Calculations on Tc₃CrLi₂O₈ [R3m] with r2SCAN+U yield an unsigned quadrupole coupling constant (QCC) of Tc of 30.5 MHz and a highest ν_NQR(Tc) of 5.02 MHz.
Calculations on Ga₆Zn₂Ca [P4/mmm] with r²SCAN yield an E_f of -0.09 eV atom⁻¹.
Calculations on Ag₂B₂Se₃S [C2] with r²SCAN yield an average QTAIM atomic volume of Ag of 19.9 Å^3, an average QTAIM atomic volume of B of 6.2 Å^3, an average QTAIM atomic volume of Se of 24.0 Å^3 and an average QTAIM atomic volume of S of 22.0 Å^3.
Calculations on Zn₁₁AuLa [C2/m] with r²SCAN yield a La 5d PDOS per atom integrated over occupied states of 3.4, a centre of gravity of the occupied La 5d states with respect to the Fermi energy of -2.09 eV, a La 4f PDOS per atom integrated over occupied states of 0.2, a centre of gravity of the occupied La 4f states with respect to the Fermi energy of -1.91 eV, an Au 5d PDOS per atom integrated over occupied states of 9.7 and a centre of gravity of the occupied Au 5d states with respect to the Fermi energy of -5.38 eV.